Computed values

Formula, System, Theory, Remark, Effective coordination number of Yb, Average length of bonds to Yb [angstrom], Effective coordination number of Hf, Average length of bonds to Hf [angstrom], Effective coordination number of Zr, Average length of bonds to Zr [angstrom]
"Yb:Hf₀.₅Zr₀.₅O₂ in the antipolar Pbca phase, 18.8 cation% Yb, with compensating V_O on 4.69% of O sites", "stress-free, Hf₁₃Zr₁₃Yb₆O₆₁ SQS supercell, one configuration", r2SCAN+rVV10, a more distorted form of the stress-free antipolar phase is lower, 6.6, 2.247, 6.6, 2.125, 6.5, 2.142